First-principles data

- ordered Ti$_{1.5}$Hf$_{1.5}$C$_2$ (space group P3m1), in the Ti$_3$V$_3$C$_4$ lattice: DFT (LDA) calculated VBM–CBM gap 0.00 eV
- Cd$_2$Rh$_3$Ba (space group P6/mmm): DFT-PBEsol V/N 19.9 Å³/atom
- Co3SiTe4 (space group I-42m): PET-OMat-S (machine-learned potential) lowest q = 0 optical phonon frequency ν$_{opt}$ (minus sign if imaginary) 54.30 cm⁻¹
- ordered Hf$_{1.5}$Ti$_{1.5}$Ni$_2$Zn (space group I4/mmm), ordered, space group I4/mmm, 78% unlike pairs: DFT-r2SCAN near-Fermi-level density of states (DOS, window half-width ≈ 0.4 eV) 1.069 states/eV per atom, configurational energy relative to the ordered I4/mmm structure containing 100% unlike pairs 1.147 meV per atom
- Ge8H19AlCl2N2 (space group P21): rev-vdW-DF2 (remark: doubtful: it includes the strain energy of another functional's geometry) formation energy from the elements -0.03 eV per atom
- iron monosilicide (space group P2$_1$/c), uniaxially strained by +1.6% along [100]: DFT-r2SCAN a-axis length 4.401 Å, lattice constant b 4.384 Å, c 5.151 Å, ρ 6.398 g cm⁻³, mean NN distance 2.303 Å, shortest Si nearest-neighbour distance 2.303 Å; vs measured: unstrained FeSi (cubic, P213): density = 6.1 g/cm³ (298 K)
- TiScSrBaO$_6$ (space group F-43m): PBEsol+U V/N 13.2 Å³/atom
- B4P3As (space group R3m): GW (G0W0 from r2SCAN) calculated lowest direct band-gap energy E$_{dir}$ 3.585 eV